Calculated properties

According to r2SCAN with HSE06 band edges, H on P's site in InAlP2 (space group P-4m2) (remark: a charge may not be stable) has a lowest stable defect charge state of -2 e.
At the HSE06 level, As on Y's site in YAG (Y3Al5O12) (space group Ia-3d) (remark: a further charge may be stable) shows a lowest stable defect charge state of -2 e.